{"formula": "Ti6NO2", "sg": "P-31m", "xc": "r2SCAN+D3(BJ)", "density of states within about 0.2 eV of the Fermi level [states/eV per atom]": 0.624}
{"formula": "UAsS(100) surface", "sg": "P4/nmm", "case": "5.7 Å thick film", "xc": "LDA", "density of states within about 0.2 eV of the Fermi level [states/eV per atom]": 2.277, "spin polarisation near the Fermi level [%]": 83.05, "largest spin moment on one atom [μB]": 1.815}
{"formula": "BaCu2Si(10-10) surface", "sg": "P63/mmc", "case": "7.2 Å thick film", "xc": "r2SCAN+SOC", "remark": "doubtful", "density of states within about 0.2 eV of the Fermi level [states/eV per atom]": 0.273}
{"formula": "TiTaNbRu3(110) surface", "sg": "P4mm", "case": "4.3 Å thick film", "xc": "HSE06", "density of states within about 0.2 eV of the Fermi level [states/eV per atom]": 0.599}
{"formula": "Nb5Ru", "sg": "P4/mmm", "case": "(110) surface, 4.5 Å film", "xc": "HSE06", "density of states within about 0.2 eV of the Fermi level [states/eV per atom]": 0.862}
{"formula": "Sc2CuSe(001) surface", "sg": "Cmcm", "case": "11.6 Å thick film", "xc": "HSE06", "density of states within about 0.2 eV of the Fermi level [states/eV per atom]": 0.355}
{"formula": "Ca2PdAu(010) surface", "sg": "P21/m", "case": "6.7 Å thick film", "xc": "r2SCAN", "density of states within about 0.2 eV of the Fermi level [states/eV per atom]": 0.552}
{"formula": "RhPt2Ge4", "sg": "C2/m", "xc": "WC", "density of states within about 0.2 eV of the Fermi level [states/eV per atom]": 0.259}
{"formula": "gamma-zirconium monohydride(101) surface", "sg": "P42/mmc", "case": "5.4 Å thick film", "xc": "r2SCAN", "density of states within about 0.2 eV of the Fermi level [states/eV per atom]": 0.977}
{"formula": "SrMgPd2", "sg": "R-3m", "xc": "BEEF-vdW", "density of states within about 0.2 eV of the Fermi level [states/eV per atom]": 0.407, "mean Fermi velocity [10⁵ m/s]": 6.127}
{"formula": "perovskite calcium ruthenium trioxide(001) surface", "case": "5.3 Å thick film", "xc": "r2SCAN", "density of states within about 0.2 eV of the Fermi level [states/eV per atom]": 0.262, "spin polarisation near the Fermi level [%]": -99.98}
{"formula": "TiPt2Zn2(100) surface", "sg": "C2/m", "case": "9.2 Å thick film", "xc": "HSEsol", "density of states within about 0.2 eV of the Fermi level [states/eV per atom]": 0.492}
{"formula": "PtAg", "sg": "R-3m", "xc": "MS-PBEl", "density of states within about 0.2 eV of the Fermi level [states/eV per atom]": 0.698, "mean Fermi velocity [10⁵ m/s]": 5.173}
{"formula": "RuRh3", "sg": "P63/mmc", "xc": "PBEsol", "density of states within about 0.2 eV of the Fermi level [states/eV per atom]": 1.369}
{"formula": "SnHgS2(100) surface", "sg": "P-1", "case": "3.7 Å thick film", "xc": "r2SCAN", "density of states within about 0.2 eV of the Fermi level [states/eV per atom]": 0.214}
{"formula": "YNi2Zn(001) surface", "sg": "Pmma", "case": "6.5 Å thick film", "xc": "r2SCAN", "density of states within about 0.2 eV of the Fermi level [states/eV per atom]": 0.592}
{"formula": "SrCu2Sn", "sg": "P63/mmc", "xc": "r2SCAN", "density of states within about 0.2 eV of the Fermi level [states/eV per atom]": 0.327, "shear modulus (Hill average) [GPa]": 28.23, "Young's modulus (Hill average) [GPa]": 72.43, "elastic constant C11 [GPa]": 139.9, "elastic constant C12 [GPa]": 59.63, "elastic constant C13 [GPa]": 12.79}
{"formula": "Ag3CuAl2(110) surface", "sg": "P4mm", "case": "6.4 Å thick film", "xc": "LDA", "density of states within about 0.2 eV of the Fermi level [states/eV per atom]": 0.340}
{"formula": "Ru3CuAl6", "sg": "Amm2", "case": "(010) surface, 8.7 Å film", "xc": "PBEsol", "density of states within about 0.2 eV of the Fermi level [states/eV per atom]": 0.418}
{"formula": "MgSc2Au4In(11-20) surface", "sg": "R-3m", "case": "11.7 Å thick film", "xc": "PBEsol", "density of states within about 0.2 eV of the Fermi level [states/eV per atom]": 0.537}
{"formula": "La3FeAl3Si2", "sg": "P-62m", "case": "(10-10) surface, 6.1 Å film", "xc": "PBEsol+SOC", "density of states within about 0.2 eV of the Fermi level [states/eV per atom]": 0.966, "largest spin moment on one atom [μB]": 1.760, "largest orbital moment on one atom, in size [μB]": 0.074}
{"formula": "nickel digermanide", "sg": "Fm-3m", "xc": "LDA", "density of states within about 0.2 eV of the Fermi level [states/eV per atom]": 0.368, "mean Fermi velocity [10⁵ m/s]": 8.078}
{"formula": "TaW2MoP4(11-20) surface", "sg": "P-6m2", "case": "6.5 Å thick film", "xc": "HSE06", "density of states within about 0.2 eV of the Fermi level [states/eV per atom]": 0.538}
{"formula": "MgHfSb(001) surface", "sg": "P4/nmm", "case": "7.3 Å thick film", "xc": "PBEsol+SOC", "remark": "doubtful", "density of states within about 0.2 eV of the Fermi level [states/eV per atom]": 0.345}